Simulation summary

At the r²SCAN level, Ca4Sm6Pt6H (P-31m) (no spin) shows a volume per atom of 23 Å^3/atom.